Calculated properties

We ran r²SCAN+rVV10 on Pd2PTe2 (space group P6_3/mmc, #194) and found that its energy cost of exfoliation per unit area (ΔE_exf) is 29.7 meV/Å², its E_exf is 77 meV/atom, its exfoliation energy of the unrelaxed monolayer is 37.8 meV/Å², its monolayer density of states at the Fermi level is 0.54 per eV per atom and its monolayer work function is 4.62 eV.
We ran r²SCAN+rVV10 on AuGe2Se2 (space group C2/m, #12) and found that its energy cost of exfoliation per unit area (ΔE_exf) is 19.1 meV/Å², its E_exf is 42 meV/atom, its monolayer density of states at the Fermi level is 0.26 per eV per atom, its monolayer work function is 5.50 eV and its out-of-plane distance between a layer's outermost nuclei is 8.31 Å.
When Ce2PbAt2 (space group P-3m1) is calculated with r²SCAN+rVV10, the energy cost of exfoliation per unit area (ΔE_exf) is 13.2 meV/Å², the E_exf is 49 meV/atom and the exfoliation energy E_exf referenced to a more stable stacking sequence is 13.6 meV/Å².
When YH2Cl (space group R-3m) is calculated with r²SCAN+rVV10, the energy cost of exfoliation per unit area (ΔE_exf) is 14.0 meV/Å², the E_exf is 21 meV/atom, the monolayer ionization energy is 5.47 eV and the depth of the monolayer conduction band minimum below the vacuum level is 3.40 eV.
We ran r²SCAN+rVV10 on ScHCl (space group R-3m) and found that its energy cost of exfoliation per unit area (ΔE_exf) is 15.3 meV/Å², its E_exf is 27 meV/atom, its monolayer density of states at the Fermi level is 0.19 per eV per atom, its single-layer band overlap is 0.36 eV and its monolayer work function is 3.75 eV.
When MnZrSe4 (space group C2/m) is calculated with r²SCAN+rVV10, the energy cost of exfoliation per unit area (ΔE_exf) is 19.9 meV/Å², the E_exf is 77 meV/atom, the monolayer density of states at the Fermi level is 0.18 per eV per atom, the single-layer band overlap is 0.29 eV and the monolayer work function is 5.62 eV.
We ran r²SCAN+rVV10 on PbSnBrCl3 (space group Cmcm, #63) and found that its energy cost of exfoliation per unit area (ΔE_exf) is 7.0 meV/Å², its E_exf is 29 meV/atom and its monolayer ionization energy is 6.73 eV.
When nickel hydroxide (Ni(OH)2) (space group P-3m1, #164) is calculated with r²SCAN+U+rVV10, the energy cost of exfoliation per unit area (ΔE_exf) is 41.1 meV/Å², the E_exf is 70 meV/atom, the monolayer ionization energy is 3.43 eV, the depth of the monolayer conduction band minimum below the vacuum level is 0.97 eV and the net magnetisation M of the isolated layer is 2 μB per formula unit.
We ran r²SCAN+rVV10 on arsenic trioxide (As2O3) (space group P2_1, #4) (layer: kind 2 of 2) and found that its energy cost of exfoliation per unit area (ΔE_exf) is 16.5 meV/Å², its E_exf is 61 meV/atom, its monolayer ionization energy is 6.31 eV and its depth of the monolayer conduction band minimum below the vacuum level is 1.94 eV.
We ran r²SCAN+rVV10 on Rh3SBr7 (space group P3m1) and found that its energy cost of exfoliation per unit area (ΔE_exf) is 16.9 meV/Å², its E_exf is 69 meV/atom, its work function difference ΔΦ between the two faces of the monolayer is 0.20 eV and its out-of-plane distance between a layer's outermost nuclei is 2.87 Å.
We ran r²SCAN+rVV10 on ordered GeSe0.25S0.75 (space group P-1, #2) and found that its energy cost of exfoliation per unit area (ΔE_exf) is 29.6 meV/Å², its E_exf is 121 meV/atom, its monolayer ionization energy is 5.30 eV and its depth of the monolayer conduction band minimum below the vacuum level is 3.37 eV.
When SbTeSe (space group C2/m) is calculated with r²SCAN+rVV10, the energy cost of exfoliation per unit area (ΔE_exf) is 25.4 meV/Å², the E_exf is 133 meV/atom and the exfoliation energy E_exf referenced to a more stable stacking sequence is 29.8 meV/Å².
We ran r²SCAN+rVV10 on HgAsP (space group Cm, #8) and found that its energy cost of exfoliation per unit area (ΔE_exf) is 34.8 meV/Å², its E_exf is 224 meV/atom and its work function difference ΔΦ between the two faces of the monolayer is 0.28 eV.
We ran r²SCAN+rVV10 on BaP15 (space group P-1) and found that its energy cost of exfoliation per unit area (ΔE_exf) is 24.6 meV/Å², its E_exf is 48 meV/atom, its monolayer density of states at the Fermi level is 0.34 per eV per atom, its monolayer work function is 4.12 eV and its out-of-plane distance between a layer's outermost nuclei is 10.11 Å.
When aluminum monosulfide (AlS) (space group R-3m, #166) is calculated with r²SCAN+rVV10, the energy cost of exfoliation per unit area (ΔE_exf) is 14.7 meV/Å², the E_exf is 41 meV/atom, the monolayer ionization energy is 6.36 eV and the depth of the monolayer conduction band minimum below the vacuum level is 3.94 eV.
When vanadium disulfide (VS2) (space group P6_3mc, #186) is calculated with r²SCAN+rVV10, the energy cost of exfoliation per unit area (ΔE_exf) is 21.7 meV/Å², the E_exf is 63 meV/atom, the monolayer ionization energy is 6.30 eV and the depth of the monolayer conduction band minimum below the vacuum level is 5.82 eV.
When NpSeI (space group Pmmn, #59) is calculated with r²SCAN+rVV10, the energy cost of exfoliation per unit area (ΔE_exf) is 12.1 meV/Å², the E_exf is 52 meV/atom and the monolayer ionization energy is 5.34 eV.
We ran r²SCAN+U+rVV10 on ZnMn3O7·3H2O (space group R-3, #148) and found that its energy cost of exfoliation per unit area (ΔE_exf) is 52.3 meV/Å², its E_exf is 64 meV/atom, its exfoliation energy of the unrelaxed monolayer is 89.9 meV/Å² and its monolayer ionization energy is 6.05 eV.
When ScTe5 (space group Cmcm, #63) is calculated with r²SCAN+rVV10, the energy cost of exfoliation per unit area (ΔE_exf) is 17.4 meV/Å², the E_exf is 76 meV/atom, the monolayer density of states at the Fermi level is 0.23 per eV per atom, the monolayer work function is 5.29 eV and the out-of-plane distance between a layer's outermost nuclei is 5.80 Å.
When molybdenum trioxide (MoO3) (space group Pc, #7) is calculated with r²SCAN+rVV10, the energy cost of exfoliation per unit area (ΔE_exf) is 31.1 meV/Å², the E_exf is 51 meV/atom, the exfoliation energy of the unrelaxed monolayer is 61.2 meV/Å², the exfoliation energy E_exf referenced to a more stable stacking sequence is 49.4 meV/Å² and the work function difference ΔΦ between the two faces of the monolayer is 3.04 eV.
We ran r²SCAN+rVV10 on MgSnN (space group C2/m, #12) and found that its energy cost of exfoliation per unit area (ΔE_exf) is 26.1 meV/Å², its E_exf is 46 meV/atom, its monolayer density of states at the Fermi level is 0.18 per eV per atom, its monolayer work function is 4.26 eV and its out-of-plane distance between a layer's outermost nuclei is 6.71 Å.
When C14H24N6Rb2 (space group P-1) is calculated with r²SCAN+rVV10, the energy cost of exfoliation per unit area (ΔE_exf) is 14.0 meV/Å², the E_exf is 13 meV/atom, the monolayer ionization energy is 2.14 eV, the depth of the monolayer conduction band minimum below the vacuum level is 1.29 eV and the out-of-plane distance between a layer's outermost nuclei is 8.90 Å.
We ran r²SCAN+rVV10 on Cu2SnTe2 (space group C2/c) and found that its energy cost of exfoliation per unit area (ΔE_exf) is 21.4 meV/Å², its E_exf is 85 meV/atom and its monolayer ionization energy is 4.26 eV.
When Ag2PtF6 (space group R-3) is calculated with r²SCAN+rVV10, the energy cost of exfoliation per unit area (ΔE_exf) is 26.8 meV/Å², the E_exf is 94 meV/atom, the monolayer ionization energy is 7.47 eV and the depth of the monolayer conduction band minimum below the vacuum level is 4.76 eV.
We ran r²SCAN+rVV10 on zirconium ditelluride (ZrTe2) (space group R-3m, #166) and found that its energy cost of exfoliation per unit area (ΔE_exf) is 17.8 meV/Å², its E_exf is 82 meV/atom, its exfoliation energy E_exf referenced to a more stable stacking sequence is 21.3 meV/Å², its monolayer density of states at the Fermi level is 0.21 per eV per atom and its single-layer band overlap is 0.17 eV.
We ran r²SCAN+rVV10 on Zn2(TeO3)Br2 (space group Pccn, #56) and found that its energy cost of exfoliation per unit area (ΔE_exf) is 18.5 meV/Å², its E_exf is 46 meV/atom, its monolayer ionization energy is 7.43 eV and its depth of the monolayer conduction band minimum below the vacuum level is 3.62 eV.
We ran r²SCAN+rVV10 on PrOI (space group P4/nmm) (remark: 4f levels left out) and found that its energy cost of exfoliation per unit area (ΔE_exf) is 16.1 meV/Å², its E_exf is 45 meV/atom, its monolayer ionization energy is 6.86 eV and its depth of the monolayer conduction band minimum below the vacuum level is 2.64 eV.
When LiSnI4 (space group C2/m, #12) is calculated with r²SCAN+rVV10, the energy cost of exfoliation per unit area (ΔE_exf) is 12.5 meV/Å², the E_exf is 64 meV/atom, the exfoliation energy E_exf referenced to a more stable stacking sequence is 13.8 meV/Å², the monolayer density of states at the Fermi level is 0.61 per eV per atom and the monolayer work function is 5.70 eV.
When vanadium tetrafluoride (VF4) (space group I4/mmm, #139) is calculated with r²SCAN+U+rVV10, the energy cost of exfoliation per unit area (ΔE_exf) is 20.8 meV/Å², the E_exf is 61 meV/atom, the monolayer ionization energy is 8.85 eV and the depth of the monolayer conduction band minimum below the vacuum level is 6.79 eV.
We ran r²SCAN+rVV10 on NaCHN4·H2O (space group Pmma) and found that its energy cost of exfoliation per unit area (ΔE_exf) is 54.6 meV/Å², its E_exf is 99 meV/atom, its monolayer ionization energy is 6.69 eV, its depth of the monolayer conduction band minimum below the vacuum level is 1.15 eV and its out-of-plane distance between a layer's outermost nuclei is 4.98 Å.
We ran r²SCAN+rVV10 on NiPt3Se8 (space group R-3m) and found that its energy cost of exfoliation per unit area (ΔE_exf) is 20.4 meV/Å², its E_exf is 78 meV/atom and its exfoliation energy E_exf referenced to a more stable stacking sequence is 23.3 meV/Å².
We ran r²SCAN+rVV10 on SrBiS2F (space group P4/nmm, #129) and found that its energy cost of exfoliation per unit area (ΔE_exf) is 34.4 meV/Å², its E_exf is 56 meV/atom, its monolayer ionization energy is 5.30 eV and its depth of the monolayer conduction band minimum below the vacuum level is 4.17 eV.